DFT results

Compound & Symmetry & Case & Theory & E$_{f}$ [eV] \\
\hline
monoclinic In$_{3}$GaAl$_{4}$P$_{8}$ & Pm & neutral Va$_\text{P}$ (site 3 of 8), 32-atom supercell, referenced to the pure elements & SevenNet-0+D3(BJ) (machine-learned potential) & 2.58 \\
monoclinic dibismuth triselenide (Bi$_{2}$Se$_{3}$) & P2$_{1}$/m & neutral Se$_\text{Bi}$ (site 2 of 2), 40-site supercell, μ_Se at the Se-rich limit & PET-OMAD-S (machine-learned potential) & 0.97 \\